Relaxed structures from a DFT study of Pt at the Σ3 (112)[1-10] symmetric tilt grain boundary in fcc Rh

They can include metastable forms and reference structures, such as a clean host or a free molecule. Learned potentials proposed many of the starting structures, and made any amorphous part.

A periodic cell (PtRh127), relaxed in r2SCAN with the first 24 atoms held:
128
Lattice="5.3749 6.5829 0 -5.3749 6.5829 0 0 0 25.2378" pbc="T T T"
Rh 0.672 1.58 0.533
Rh -2.016 8.163 0.533
Rh 0.672 8.163 0.533
Rh 3.359 8.163 0.533
Rh -3.359 6.036 1.347
Rh -0.672 6.036 1.347
Rh 2.016 6.036 1.347
Rh 4.703 6.036 1.347
Rh -2.016 3.812 1.971
Rh 0.672 3.812 1.971
Rh -2.016 10.395 1.971
Rh 0.672 10.395 1.971
Rh -4.703 7.104 23.267
Rh -2.016 7.104 23.267
Rh 0.672 7.104 23.267
Rh 3.359 7.104 23.267
Rh -0.672 2.744 23.891
Rh 2.016 2.744 23.891
Rh -0.672 9.327 23.891
Rh 2.016 9.327 23.891
Rh -2.016 4.871 24.705
Rh 0.672 4.871 24.705
Rh 3.359 4.871 24.705
Rh 0.672 11.454 24.705
Rh -0.672 1.645 2.814
Rh -3.359 8.228 2.814
Rh -0.672 8.227 2.814
Rh 2.015 8.228 2.814
Rh -4.703 6.021 3.642
Rh -2.016 6.021 3.645
Rh 0.672 6.021 3.645
Rh 3.359 6.021 3.642
Rh -0.673 3.833 4.334
Rh 2.014 3.833 4.334
Rh -0.673 10.416 4.334
Rh 2.015 10.416 4.334
Rh 0.672 1.647 5.146
Rh -2.015 8.23 5.147
Rh 0.671 8.23 5.147
Rh 3.359 8.23 5.146
Rh 4.701 6.039 5.949
Rh -3.361 6.039 5.951
Rh -0.673 6.039 5.951
Rh 2.014 6.039 5.951
Rh -2.015 3.836 6.664
Rh 0.672 3.836 6.664
Rh -2.015 10.417 6.663
Rh 0.672 10.418 6.663
Rh -0.673 1.647 7.466
Rh -3.359 8.227 7.467
Rh -0.673 8.23 7.471
Rh 2.013 8.227 7.467
Rh -4.695 6.041 8.264
Rh -2.014 6.039 8.28
Rh 0.67 6.039 8.28
Rh 3.351 6.04 8.263
Rh 2.013 3.849 8.975
Rh -0.673 3.852 8.973
Rh -0.673 10.43 8.973
Rh 2.015 10.432 8.975
Rh 0.677 1.657 9.798
Rh -2.017 8.224 9.803
Rh 0.67 8.224 9.803
Rh 3.352 8.239 9.798
Rh -3.346 6.059 10.649
Rh -0.673 6.058 10.647
Rh 2 6.059 10.649
Pt 4.702 6.057 10.669
Rh -2.016 3.838 11.274
Rh 0.669 3.838 11.274
Rh -2.027 10.403 11.282
Rh 0.68 10.403 11.282
Rh -0.674 1.725 12.1
Rh -3.361 8.293 12.089
Rh -0.674 8.288 12.089
Rh 2.013 8.293 12.089
Rh -3.36 4.994 13.159
Rh -0.675 4.994 13.157
Rh 2.01 4.994 13.159
Rh -0.675 11.565 13.168
Rh -4.704 7.122 13.969
Rh -2.017 7.122 13.966
Rh 0.671 7.122 13.966
Rh 3.358 7.122 13.969
Rh -0.674 2.764 14.597
Rh 2.013 2.762 14.594
Rh -0.674 9.343 14.599
Rh 2.015 9.345 14.594
Rh -2.017 4.932 15.44
Rh 0.669 4.932 15.44
Rh 3.356 4.931 15.441
Rh 0.671 11.514 15.441
Rh -3.361 7.138 16.264
Rh -0.673 7.139 16.264
Rh 2.014 7.139 16.264
Rh 4.702 7.139 16.267
Rh -2.017 2.744 16.959
Rh 0.671 2.744 16.959
Rh -2.018 9.326 16.959
Rh 0.671 9.326 16.959
Rh -3.36 4.932 17.772
Rh -0.673 4.932 17.772
Rh 2.014 4.932 17.772
Rh -0.673 11.515 17.771
Rh -4.703 7.123 18.575
Rh -2.016 7.123 18.574
Rh 0.672 7.123 18.574
Rh 3.359 7.123 18.575
Rh -0.673 2.743 19.287
Rh 2.014 2.743 19.288
Rh -0.673 9.326 19.287
Rh 2.014 9.326 19.288
Rh -2.016 4.934 20.092
Rh 0.671 4.934 20.092
Rh 3.359 4.934 20.091
Rh 0.671 11.517 20.091
Rh -3.36 7.122 20.903
Rh -0.672 7.122 20.904
Rh 2.015 7.122 20.903
Rh 4.703 7.122 20.903
Rh -2.016 2.727 21.596
Rh 0.671 2.727 21.596
Rh -2.016 9.31 21.596
Rh 0.672 9.31 21.596
Rh -3.359 4.935 22.424
Rh -0.672 4.935 22.424
Rh 2.015 4.935 22.424
Rh -0.672 11.518 22.424

A periodic cell (PtRh127), relaxed in r2SCAN with the first 24 atoms held:
128
Lattice="5.3749 6.5829 0 -5.3749 6.5829 0 0 0 25.2378" pbc="T T T"
Rh 0.672 1.58 0.533
Rh -2.016 8.163 0.533
Rh 0.672 8.163 0.533
Rh 3.359 8.163 0.533
Rh -3.359 6.036 1.347
Rh -0.672 6.036 1.347
Rh 2.016 6.036 1.347
Rh 4.703 6.036 1.347
Rh -2.016 3.812 1.971
Rh 0.672 3.812 1.971
Rh -2.016 10.395 1.971
Rh 0.672 10.395 1.971
Rh -4.703 7.104 23.267
Rh -2.016 7.104 23.267
Rh 0.672 7.104 23.267
Rh 3.359 7.104 23.267
Rh -0.672 2.744 23.891
Rh 2.016 2.744 23.891
Rh -0.672 9.327 23.891
Rh 2.016 9.327 23.891
Rh -2.016 4.871 24.705
Rh 0.672 4.871 24.705
Rh 3.359 4.871 24.705
Rh 0.672 11.454 24.705
Rh -0.672 1.646 2.812
Rh -3.359 8.229 2.814
Rh -0.672 8.229 2.814
Rh 2.016 8.229 2.814
Rh -4.703 6.023 3.642
Rh -2.015 6.023 3.643
Rh 0.672 6.023 3.643
Rh 3.36 6.023 3.642
Rh -0.673 3.834 4.332
Rh 2.014 3.835 4.333
Rh -0.673 10.418 4.333
Rh 2.015 10.418 4.333
Rh 0.671 1.648 5.147
Rh -2.016 8.231 5.146
Rh 0.672 8.231 5.146
Rh 3.359 8.231 5.147
Rh -3.361 6.041 5.95
Rh -0.673 6.041 5.949
Rh 2.015 6.041 5.95
Rh 4.702 6.04 5.95
Rh -2.015 3.838 6.66
Rh 0.671 3.838 6.66
Rh -2.016 10.421 6.661
Rh 0.672 10.421 6.661
Rh -0.673 1.65 7.467
Rh -3.36 8.23 7.468
Rh -0.673 8.232 7.465
Rh 2.015 8.23 7.468
Rh -4.704 6.045 8.279
Rh -2.016 6.044 8.276
Rh 0.673 6.044 8.276
Rh 3.36 6.045 8.279
Rh -0.673 3.86 8.973
Rh 2.013 3.856 8.967
Rh -0.673 10.441 8.968
Rh 2.016 10.439 8.967
Rh 0.668 1.649 9.8
Rh -2.027 8.234 9.785
Rh 0.68 8.234 9.786
Rh 3.36 8.232 9.8
Rh -0.673 6.047 10.627
Rh -3.362 6.062 10.647
Rh 2.016 6.062 10.647
Rh 4.702 6.066 10.647
Rh -2.017 3.839 11.271
Rh 0.671 3.838 11.271
Rh -2.025 10.437 11.259
Rh 0.679 10.438 11.259
Rh -0.674 1.713 12.088
Rh -3.377 8.294 12.088
Pt -0.674 8.294 12.1
Rh 2.029 8.294 12.087
Rh -3.361 4.992 13.156
Rh -0.674 4.989 13.158
Rh 2.012 4.992 13.156
Rh -0.675 11.577 13.154
Rh -4.707 7.121 13.966
Rh -2.029 7.114 13.984
Rh 0.683 7.114 13.984
Rh 3.361 7.121 13.966
Rh -0.674 2.762 14.597
Rh 2.01 2.761 14.597
Rh -0.674 9.343 14.611
Rh 2.017 9.344 14.597
Rh -2.018 4.928 15.441
Rh 0.671 4.928 15.441
Rh 3.357 4.931 15.438
Rh 0.67 11.513 15.438
Rh -3.363 7.136 16.267
Rh -0.673 7.136 16.27
Rh 2.017 7.136 16.267
Rh 4.702 7.138 16.265
Rh -2.017 2.742 16.961
Rh 0.671 2.742 16.962
Rh -2.017 9.326 16.961
Rh 0.67 9.326 16.961
Rh -3.361 4.93 17.772
Rh -0.673 4.93 17.773
Rh 2.015 4.931 17.772
Rh -0.673 11.514 17.772
Rh -4.704 7.121 18.576
Rh -2.017 7.122 18.576
Rh 0.672 7.122 18.576
Rh 3.36 7.121 18.576
Rh -0.673 2.742 19.288
Rh 2.014 2.742 19.288
Rh -0.673 9.325 19.288
Rh 2.014 9.325 19.288
Rh -2.016 4.933 20.091
Rh 0.671 4.933 20.092
Rh 3.359 4.934 20.092
Rh 0.671 11.516 20.092
Rh -3.359 7.122 20.904
Rh -0.672 7.122 20.903
Rh 2.015 7.122 20.904
Rh 4.703 7.122 20.906
Rh -2.016 2.727 21.597
Rh 0.672 2.727 21.597
Rh -2.016 9.31 21.596
Rh 0.672 9.31 21.596
Rh -3.359 4.935 22.424
Rh -0.672 4.935 22.424
Rh 2.015 4.935 22.424
Rh -0.672 11.517 22.424

A periodic cell (PtRh127), relaxed in r2SCAN with the first 24 atoms held:
128
Lattice="5.3749 6.5829 0 -5.3749 6.5829 0 0 0 25.2378" pbc="T T T"
Rh 0.672 1.58 0.533
Rh -2.016 8.163 0.533
Rh 0.672 8.163 0.533
Rh 3.359 8.163 0.533
Rh -3.359 6.036 1.347
Rh -0.672 6.036 1.347
Rh 2.016 6.036 1.347
Rh 4.703 6.036 1.347
Rh -2.016 3.812 1.971
Rh 0.672 3.812 1.971
Rh -2.016 10.395 1.971
Rh 0.672 10.395 1.971
Rh -4.703 7.104 23.267
Rh -2.016 7.104 23.267
Rh 0.672 7.104 23.267
Rh 3.359 7.104 23.267
Rh -0.672 2.744 23.891
Rh 2.016 2.744 23.891
Rh -0.672 9.327 23.891
Rh 2.016 9.327 23.891
Rh -2.016 4.871 24.705
Rh 0.672 4.871 24.705
Rh 3.359 4.871 24.705
Rh 0.672 11.454 24.705
Rh -0.672 1.644 2.814
Rh -3.36 8.228 2.814
Rh -0.672 8.227 2.814
Rh 2.016 8.228 2.814
Rh -4.703 6.021 3.643
Rh -2.016 6.021 3.643
Rh 0.672 6.02 3.642
Rh 3.359 6.021 3.643
Rh -0.673 3.833 4.334
Rh 2.014 3.833 4.336
Rh -0.673 10.415 4.332
Rh 2.014 10.416 4.336
Rh 0.67 1.646 5.148
Rh -2.017 8.228 5.145
Rh 0.672 8.228 5.145
Rh 3.36 8.229 5.148
Rh -3.36 6.039 5.951
Rh -0.673 6.039 5.951
Rh 2.013 6.039 5.951
Rh 4.701 6.04 5.952
Rh -2.013 3.835 6.664
Rh 0.67 3.835 6.664
Rh -2.025 10.416 6.651
Rh 0.682 10.416 6.651
Rh -0.673 1.645 7.47
Rh -3.362 8.224 7.471
Rh -0.673 8.211 7.461
Rh 2.015 8.225 7.471
Rh -2.013 6.038 8.283
Rh 0.67 6.038 8.283
Rh -4.693 6.054 8.279
Rh 3.349 6.054 8.279
Rh -0.673 3.85 8.978
Rh 1.994 3.85 8.977
Pt -0.673 10.431 8.979
Rh 2.034 10.433 8.977
Rh 0.667 1.643 9.809
Rh -2.025 8.212 9.812
Rh 0.677 8.212 9.812
Rh 3.36 8.226 9.809
Rh -3.358 6.061 10.653
Rh -0.673 6.056 10.656
Rh 2.011 6.061 10.652
Rh 4.702 6.067 10.666
Rh -2.016 3.834 11.28
Rh 0.669 3.834 11.28
Rh -2.026 10.419 11.291
Rh 0.679 10.419 11.291
Rh -0.674 1.708 12.092
Rh -3.362 8.29 12.093
Rh -0.674 8.289 12.092
Rh 2.014 8.29 12.093
Rh -3.361 4.998 13.159
Rh -0.675 4.998 13.158
Rh 2.011 4.997 13.159
Rh -0.675 11.581 13.16
Rh -4.705 7.125 13.969
Rh -2.017 7.125 13.969
Rh 0.67 7.125 13.969
Rh 3.358 7.125 13.969
Rh -0.674 2.766 14.594
Rh 2.014 2.766 14.595
Rh -0.674 9.35 14.596
Rh 2.014 9.349 14.595
Rh -2.017 4.935 15.44
Rh 0.669 4.935 15.44
Rh 3.357 4.935 15.44
Rh 0.67 11.518 15.44
Rh -3.361 7.142 16.265
Rh -0.673 7.142 16.266
Rh 2.014 7.142 16.265
Rh 4.702 7.142 16.266
Rh -2.017 2.746 16.958
Rh 0.671 2.746 16.958
Rh -2.017 9.329 16.958
Rh 0.67 9.329 16.958
Rh -3.361 4.934 17.772
Rh -0.673 4.934 17.772
Rh 2.014 4.934 17.772
Rh -0.673 11.517 17.771
Rh -4.703 7.125 18.575
Rh -2.016 7.125 18.575
Rh 0.671 7.125 18.575
Rh 3.359 7.125 18.575
Rh -0.673 2.745 19.287
Rh 2.014 2.745 19.287
Rh -0.673 9.328 19.287
Rh 2.014 9.328 19.287
Rh -2.016 4.936 20.091
Rh 0.671 4.936 20.091
Rh 3.359 4.936 20.091
Rh 0.671 11.519 20.091
Rh -3.36 7.124 20.903
Rh -0.672 7.123 20.904
Rh 2.015 7.124 20.904
Rh 4.703 7.124 20.904
Rh -2.016 2.728 21.595
Rh 0.672 2.728 21.596
Rh -2.016 9.311 21.595
Rh 0.672 9.311 21.595
Rh -3.36 4.936 22.423
Rh -0.672 4.936 22.424
Rh 2.015 4.936 22.423
Rh -0.672 11.518 22.424

A periodic cell (PtRh127), relaxed in r2SCAN with the first 24 atoms held:
128
Lattice="5.3749 6.5829 0 -5.3749 6.5829 0 0 0 25.2378" pbc="T T T"
Rh 0.672 1.58 0.533
Rh -2.016 8.163 0.533
Rh 0.672 8.163 0.533
Rh 3.359 8.163 0.533
Rh -3.359 6.036 1.347
Rh -0.672 6.036 1.347
Rh 2.016 6.036 1.347
Rh 4.703 6.036 1.347
Rh -2.016 3.812 1.971
Rh 0.672 3.812 1.971
Rh -2.016 10.395 1.971
Rh 0.672 10.395 1.971
Rh -4.703 7.104 23.267
Rh -2.016 7.104 23.267
Rh 0.672 7.104 23.267
Rh 3.359 7.104 23.267
Rh -0.672 2.744 23.891
Rh 2.016 2.744 23.891
Rh -0.672 9.327 23.891
Rh 2.016 9.327 23.891
Rh -2.016 4.871 24.705
Rh 0.672 4.871 24.705
Rh 3.359 4.871 24.705
Rh 0.672 11.454 24.705
Rh -0.672 1.645 2.815
Rh -3.359 8.228 2.814
Rh -0.672 8.228 2.814
Rh 2.016 8.228 2.815
Rh -4.704 6.021 3.642
Rh -2.016 6.02 3.642
Rh 0.673 6.021 3.642
Rh 3.359 6.02 3.642
Rh -0.673 3.832 4.334
Rh 2.014 3.833 4.335
Rh -0.673 10.416 4.335
Rh 2.014 10.415 4.334
Rh 0.671 1.645 5.148
Rh -2.016 8.229 5.145
Rh 0.672 8.228 5.148
Rh 3.359 8.229 5.147
Rh -3.362 6.036 5.948
Rh -0.672 6.036 5.948
Rh 2.015 6.037 5.95
Rh 4.7 6.037 5.95
Rh -2.015 3.836 6.666
Rh 0.671 3.834 6.664
Rh -2.015 10.419 6.665
Rh 0.673 10.417 6.664
Rh -0.675 1.642 7.468
Rh -3.37 8.225 7.455
Rh -0.663 8.225 7.455
Rh 2.017 8.225 7.468
Rh -4.705 6.036 8.282
Rh -2.016 6.021 8.268
Rh 0.673 6.036 8.281
Rh 3.359 6.04 8.282
Rh -0.674 3.848 8.977
Rh 2.007 3.862 8.973
Rh -0.666 10.445 8.973
Rh 2.015 10.431 8.977
Rh 0.652 1.64 9.805
Pt -2.017 8.221 9.794
Rh 0.689 8.223 9.805
Rh 3.358 8.224 9.806
Rh -3.371 6.041 10.655
Rh -0.663 6.042 10.655
Rh 2.016 6.056 10.653
Rh 4.7 6.055 10.653
Rh -2.017 3.83 11.279
Rh 0.67 3.832 11.279
Rh -2.017 10.421 11.29
Rh 0.671 10.415 11.279
Rh -0.675 1.705 12.093
Rh -3.37 8.285 12.099
Rh -0.665 8.285 12.099
Rh 2.015 8.288 12.092
Rh -3.362 4.997 13.159
Rh -0.675 4.997 13.159
Rh 2.012 5 13.159
Rh -0.673 11.583 13.159
Rh -4.704 7.125 13.972
Rh -2.017 7.125 13.972
Rh 0.671 7.125 13.972
Rh 3.358 7.126 13.971
Rh -0.674 2.766 14.596
Rh 2.014 2.768 14.596
Rh 2.014 9.349 14.596
Rh -0.673 9.351 14.596
Rh -2.017 4.935 15.439
Rh 0.67 4.936 15.44
Rh 3.357 4.936 15.44
Rh 0.67 11.518 15.44
Rh -3.361 7.142 16.268
Rh -0.673 7.142 16.268
Rh 2.015 7.142 16.268
Rh 4.701 7.142 16.268
Rh -2.017 2.747 16.959
Rh 0.67 2.747 16.959
Rh -2.017 9.329 16.958
Rh 0.671 9.33 16.959
Rh -3.361 4.935 17.772
Rh -0.673 4.934 17.772
Rh 2.014 4.935 17.772
Rh -0.673 11.517 17.772
Rh -4.703 7.125 18.576
Rh -2.016 7.125 18.576
Rh 0.672 7.125 18.576
Rh 3.359 7.125 18.576
Rh -0.673 2.745 19.287
Rh 2.014 2.745 19.287
Rh -0.673 9.328 19.287
Rh 2.014 9.328 19.287
Rh -2.016 4.936 20.092
Rh 0.671 4.936 20.091
Rh 3.359 4.936 20.092
Rh 0.671 11.519 20.091
Rh -3.36 7.124 20.904
Rh -0.672 7.124 20.904
Rh 2.015 7.124 20.904
Rh 4.703 7.124 20.904
Rh -2.016 2.728 21.596
Rh 0.672 2.728 21.596
Rh -2.016 9.311 21.596
Rh 0.672 9.312 21.596
Rh -3.359 4.936 22.424
Rh -0.672 4.936 22.424
Rh 2.015 4.936 22.424
Rh -0.672 11.519 22.424

A periodic cell (PtRh127), relaxed in r2SCAN with the first 24 atoms held:
128
Lattice="5.3749 6.5829 0 -5.3749 6.5829 0 0 0 25.2378" pbc="T T T"
Rh 0.672 1.58 0.533
Rh -2.016 8.163 0.533
Rh 0.672 8.163 0.533
Rh 3.359 8.163 0.533
Rh -3.359 6.036 1.347
Rh -0.672 6.036 1.347
Rh 2.016 6.036 1.347
Rh 4.703 6.036 1.347
Rh -2.016 3.812 1.971
Rh 0.672 3.812 1.971
Rh -2.016 10.395 1.971
Rh 0.672 10.395 1.971
Rh -4.703 7.104 23.267
Rh -2.016 7.104 23.267
Rh 0.672 7.104 23.267
Rh 3.359 7.104 23.267
Rh -0.672 2.744 23.891
Rh 2.016 2.744 23.891
Rh -0.672 9.327 23.891
Rh 2.016 9.327 23.891
Rh -2.016 4.871 24.705
Rh 0.672 4.871 24.705
Rh 3.359 4.871 24.705
Rh 0.672 11.454 24.705
Rh -0.672 1.644 2.814
Rh -3.359 8.227 2.815
Rh -0.672 8.227 2.814
Rh 2.016 8.227 2.814
Rh -4.703 6.019 3.643
Rh -2.016 6.018 3.642
Rh 0.672 6.019 3.643
Rh 3.359 6.018 3.643
Rh -0.673 3.83 4.335
Rh 2.014 3.83 4.334
Rh -0.673 10.413 4.334
Rh 2.014 10.413 4.335
Rh 0.671 1.643 5.147
Rh -2.016 8.225 5.147
Rh 0.672 8.226 5.146
Rh 3.359 8.225 5.146
Rh -3.361 6.034 5.949
Rh -0.673 6.034 5.949
Rh 2.014 6.035 5.951
Rh 4.701 6.035 5.951
Rh -2.015 3.831 6.664
Rh 0.671 3.831 6.665
Rh -2.015 10.413 6.662
Rh 0.672 10.414 6.665
Rh -0.674 1.639 7.467
Rh -3.361 8.221 7.466
Rh -0.672 8.221 7.466
Rh 2.016 8.222 7.467
Rh -4.702 6.036 8.279
Rh -2.016 6.033 8.278
Rh 0.671 6.036 8.279
Rh 3.359 6.036 8.281
Rh -0.676 3.845 8.973
Rh 2.002 3.842 8.959
Rh -0.662 10.425 8.959
Rh 2.017 10.429 8.973
Rh 0.668 1.637 9.803
Rh -2.017 8.202 9.789
Rh 0.672 8.22 9.803
Rh 3.357 8.224 9.802
Rh -3.359 6.053 10.648
Rh -0.675 6.053 10.647
Rh 2.005 6.066 10.643
Rh 4.711 6.066 10.643
Rh -2.017 3.832 11.277
Rh 0.653 3.83 11.275
Pt -2.017 10.422 11.277
Rh 0.687 10.413 11.275
Rh -0.675 1.704 12.09
Rh -3.37 8.276 12.09
Rh -0.665 8.276 12.09
Rh 2.015 8.287 12.09
Rh -3.359 5.006 13.157
Rh -0.678 5.005 13.157
Rh 1.996 5.012 13.167
Rh -0.657 11.595 13.168
Rh -4.703 7.131 13.974
Rh -2.017 7.133 13.972
Rh 0.67 7.131 13.974
Rh 3.358 7.132 13.972
Rh -0.674 2.773 14.593
Rh 2.012 2.771 14.598
Rh -0.672 9.354 14.597
Rh 2.014 9.356 14.593
Rh -2.017 4.94 15.441
Rh 0.668 4.94 15.443
Rh 3.357 4.941 15.439
Rh 0.672 11.523 15.443
Rh -3.36 7.147 16.269
Rh -0.674 7.147 16.269
Rh 2.015 7.147 16.268
Rh 4.701 7.147 16.268
Rh -2.017 2.752 16.959
Rh 0.67 2.751 16.96
Rh -2.017 9.335 16.959
Rh 0.671 9.334 16.96
Rh -3.36 4.939 17.773
Rh -0.674 4.939 17.773
Rh 2.014 4.939 17.772
Rh -0.673 11.522 17.772
Rh -4.704 7.129 18.576
Rh -2.016 7.129 18.577
Rh 0.672 7.129 18.576
Rh 3.359 7.129 18.577
Rh -0.673 2.749 19.288
Rh 2.014 2.749 19.287
Rh -0.673 9.332 19.287
Rh 2.014 9.332 19.288
Rh -2.016 4.938 20.093
Rh 0.671 4.939 20.092
Rh 3.359 4.939 20.091
Rh 0.672 11.521 20.092
Rh -3.36 7.126 20.904
Rh -0.672 7.126 20.905
Rh 2.015 7.126 20.904
Rh 4.703 7.126 20.905
Rh -2.016 2.73 21.596
Rh 0.672 2.73 21.596
Rh -2.016 9.313 21.595
Rh 0.672 9.313 21.596
Rh -3.36 4.937 22.424
Rh -0.672 4.937 22.424
Rh 2.016 4.937 22.424
Rh -0.672 11.52 22.424

A slab (PtRh127), relaxed in r2SCAN with the first 24 atoms held:
128
Lattice="5.3749 6.5829 0 -5.3749 6.5829 0 0 0 36.99" pbc="T T F"
Rh -4.706 7.118 16.522
Rh -2.018 7.118 16.522
Rh 0.669 7.118 16.522
Rh 3.356 7.118 16.522
Rh -0.675 2.756 17.149
Rh 2.013 2.756 17.149
Rh -0.675 9.339 17.149
Rh 2.013 9.339 17.149
Rh -2.019 4.884 17.958
Rh 0.669 4.884 17.958
Rh 3.357 4.884 17.958
Rh 0.669 11.467 17.958
Rh 0.669 1.593 19.028
Rh -2.018 8.175 19.028
Rh 0.669 8.175 19.028
Rh 3.356 8.175 19.028
Rh -3.362 6.047 19.837
Rh -0.675 6.047 19.837
Rh 2.013 6.048 19.837
Rh 4.7 6.047 19.837
Rh -2.019 3.826 20.464
Rh 0.669 3.826 20.464
Rh -2.018 10.409 20.464
Rh 0.669 10.409 20.464
Rh -3.363 5.001 6.496
Rh -0.676 5.001 6.496
Rh 2.011 5.001 6.496
Rh -0.676 11.584 6.496
Rh -4.708 7.143 7.215
Rh -2.021 7.143 7.215
Rh 0.666 7.143 7.215
Rh 3.354 7.143 7.215
Rh -0.676 2.734 7.86
Rh 2.011 2.734 7.859
Rh -0.676 9.317 7.86
Rh 2.011 9.317 7.86
Rh -2.02 4.938 8.713
Rh 0.668 4.938 8.713
Rh 3.355 4.938 8.713
Rh 0.668 11.521 8.713
Rh -3.364 7.161 9.508
Rh -0.677 7.161 9.509
Rh 2.011 7.161 9.508
Rh 4.698 7.161 9.508
Rh -2.019 2.76 10.22
Rh 0.668 2.76 10.22
Rh -2.019 9.343 10.22
Rh 0.668 9.343 10.22
Rh -3.363 4.941 11.011
Rh -0.675 4.941 11.011
Rh 2.012 4.941 11.011
Rh -0.675 11.524 11.011
Rh -4.706 7.133 11.807
Rh -2.019 7.133 11.807
Rh 0.669 7.133 11.807
Rh 3.356 7.133 11.807
Rh -0.675 2.756 12.543
Rh 2.013 2.756 12.542
Rh -0.675 9.339 12.542
Rh 2.013 9.339 12.542
Rh -2.019 4.952 13.348
Rh 0.668 4.952 13.348
Rh 3.356 4.952 13.348
Rh 0.668 11.535 13.348
Rh -3.363 7.139 14.148
Rh -0.675 7.139 14.148
Rh 2.012 7.139 14.148
Rh 4.7 7.139 14.149
Rh -2.019 2.741 14.848
Rh 0.669 2.741 14.848
Rh -2.019 9.324 14.848
Rh 0.669 9.324 14.848
Rh -3.362 4.951 15.678
Rh -0.675 4.951 15.678
Rh 2.013 4.95 15.678
Rh -0.675 11.533 15.678
Rh -0.675 1.659 21.305
Rh -3.363 8.242 21.309
Rh -0.675 8.241 21.308
Rh 2.014 8.242 21.309
Rh -4.706 6.033 22.137
Rh -2.018 6.032 22.137
Rh 0.669 6.032 22.137
Rh 3.356 6.033 22.137
Rh -0.675 3.846 22.838
Rh 2.013 3.847 22.838
Rh -0.675 10.43 22.838
Rh 2.012 10.43 22.838
Rh 0.67 1.659 23.643
Rh -2.018 8.242 23.638
Rh 0.668 8.242 23.638
Rh 3.355 8.242 23.643
Rh -3.363 6.046 24.442
Rh -0.674 6.046 24.442
Rh 2.014 6.046 24.442
Rh 4.7 6.045 24.443
Rh -2.019 3.841 25.178
Rh 0.669 3.841 25.178
Rh -2.018 10.423 25.179
Rh 0.668 10.423 25.179
Rh -0.675 1.65 25.973
Rh -3.362 8.231 25.978
Rh -0.675 8.231 25.974
Rh 2.013 8.231 25.978
Rh -2.018 6.046 26.764
Rh 0.667 6.047 26.764
Rh -4.707 6.051 26.765
Rh 3.357 6.051 26.765
Rh -0.676 3.871 27.48
Rh 2.012 3.869 27.479
Rh -0.676 10.453 27.483
Rh 2.011 10.451 27.479
Rh 0.667 1.646 28.276
Rh -2.028 8.223 28.257
Rh 0.676 8.224 28.257
Rh 3.356 8.229 28.276
Rh -3.367 6.022 29.119
Rh -0.676 6.013 29.125
Rh 2.014 6.021 29.119
Rh 4.698 6.025 29.128
Rh -2.022 3.845 29.774
Rh 0.668 3.845 29.774
Rh -2.033 10.447 29.775
Rh 0.68 10.448 29.775
Rh -0.676 1.706 30.49
Rh -3.368 8.286 30.497
Pt -0.676 8.282 30.54
Rh 2.017 8.286 30.497
